Calculated properties

When AlN (space group P63mc) doped with 1.3×10²¹ cm⁻³ Bi (2.78% of the N sublattice) (periodic array of neutral dopants, at the undoped r2SCAN lattice) is calculated with r²SCAN (remark: not checked against measurements), the mean lattice strain Δa/a on cell relaxation is 1.182 %, the fractional change in the c lattice constant if the supercell were relaxed is 1.072 %, the basal-plane strain upon cell relaxation is 1.237 %, the (Δa/a)/N_dopant is 8.86 Å^3 and the computed E_g(strained) − E_g(unstrained) for the dopant-induced lattice strain alone is -0.333 eV.
We ran r2SCAN ΔSCF on Mg on Hf's site next to interstitial Cu in monoclinic HfO2 (P21/c) (charge -3, atom: Cu with 4 O at 1.94 to 2.49 Å, 1 Mg at 2.53 Å and 3 Hf at 2.56 to 2.75 Å, part of the defect) (remark: such values missed their lab check, which had only other elements) and found that its Cu 2p XPS chemical shift vs. Cu on the Hf site (q = -3) is 1.71 eV, its initial-state Cu 2p binding-energy shift with respect to the Cu_Hf defect with charge -3 is 2.37 eV and its final-state screening term in ΔE_B(Cu 2p) relative to Cu_Hf(q = -3) is -0.66 eV.
When the surface reaction CH3CH2OH(ads) + F(ads) → CH3CH2O(ads) + HF(ads) on Ru(0001) bearing 11.8 preadsorbed F per nm² (1.02 nm² cell) is calculated with harmonic transition-state theory on optB88-vdW//rev-vdW-DF2 (remark: the same calculation in rev-vdW-DF2 missed its lab check on clean surfaces' barriers), the log10 of the forward rate constant in s⁻¹ at 200 °C, per site at unit coverages is 0.4, the log10 of the forward rate constant in s⁻¹ at 300 °C, per site at unit coverages is 2.6 and the log10 of the forward rate constant in s⁻¹ at 400 °C, per site at unit coverages is 4.2.
We ran HSE06 on a complex of a F-on-O substitution and a F-on-O substitution (F_O–F_O) in alpha-quartz GeO2 (charge -1, spin 1/2, about C1 symmetry, nucleus: Ge with 2 O at 1.82 Å, 1 F at 1.83 Å and 1 Ge at 2.67 Å, with the most spin) (remark: this charge is never the stable one) and found that its ⁷³Ge quadrupolar coupling constant is 58.0 MHz, its asymmetry of the EFG tensor is 0.55, its net unpaired spin inside the atomic Voronoi polyhedron is 0.294 electrons, its s contribution to the site's PAW-sphere spin magnetisation is 0.184 electrons, its spin-up minus spin-down p occupation in the atom's PAW sphere is 0.069 electrons and its d contribution to the site's PAW-sphere spin magnetisation is 0.002 electrons.